r2SCAN meta-GGA run on amorphous InGaZnO₄ (a-InGaZnO₄), O atom (bonded to 2 In and 1 Ga; 2.86 Å from the defect) at an O vacancy holding one H (charge +1; as H on metal; the missing O was bonded to 2 Ga and 1 Zn; nearest metals Ga at 1.8 Å, Zn at 2.0 Å, Ga at 2.8 Å, In at 2.9 Å and In at 3.4 Å) (remark: not checked against measurements; a learned potential made the glass; includes a lasting rearrangement of the glass; without the cell's charged background, about 0.2 eV higher per unit of positive charge; with the core hole its sign may differ) finished: initial-state O 1s binding-energy shift (relative to its element's mean in the defect-free film) = -0.41 eV, initial-state O 1s binding-energy shift (relative to the same atom without the defect) = 0.09 eV